Computed values

Crystal  Symmetry  Functional  Magnetic moment [μB per atom]
Ni5Mn2Sb  I4/mmm  PBEsol+SOC  0.00
NaGdSe2  R-3m, No. 166  LDA (VWN)  1.75